Ta(NtBu)(NEt2)3 adsorbed on Si0.5Ge0.5(100)-(2×1), with one H on each dimer atom, molecular adsorption, coverage 0.41 nm⁻²
functional: r2SCAN+rVV10
remark: one random arrangement of the alloy
shortest nonbonded distance from adsorbate H to surface Ge: 3.03 Å
largest change in Ta-N bond length on adsorption: -0.033 Å